Calculated properties

hydroxylated α-cristobalite SiO2(101) (single silanols, 4.9 OH/nm²), band of the Hf-Cl stretch of Cl bonded to Hf (mixed with the bend of OH bonded to C and Hf; one mode per cell) at the reacting site after the step O-HfCl3* + glycol → O-HfCl2(OCH2CH2OH)* + HCl (earlier: HfCl4 binds at O-H and loses Cl as HCl), 1.6 nm² cell by r²SCAN+rVV10 (remark: the product may have lower forms) => mean length of the stretching bonds 2.359 Å, Cartesian force constant between the bond's two atoms (along the bond) 11.8 eV/Å²